| Crystal | Space group | Functional | Frequency of the lowest Γ-point optical mode (negative values denote imaginary frequencies) [cm⁻¹] |
|---|---|---|---|
| AlAgLi$_{2}$ | #216 | rev-vdW-DF2 | 170.1 |
| Al$_{2}$Ga$_{5}$InP$_{8}$ | #8 | PET-MAD-S 1.6 (machine-learned potential) | 57.10 |